Computed values

low-density amorphous InGaZnO₄ (5.24 g/cm³), Ga atom (bonded to 4 O; 2.94 Å from the defect) at interstitial H (charge -1; as H on metal; nearest metals In at 1.8 Å, Zn at 2.7 Å, Zn at 2.7 Å, Ga at 2.9 Å and Ga at 3.3 Å) by r2SCAN (remark: not checked against measurements; a learned potential made the glass; usually not the lowest form at this charge; without the cell's charged background, about 0.2 eV higher per unit of positive charge; with the core hole its sign may differ) → Ga 1s binding energy shift in the initial-state approximation, relative to the Ga mean in the pristine film 0.26 eV, initial-state contribution to the Ga 1s binding energy shift, referenced to the same atom with no defect present 0.00 eV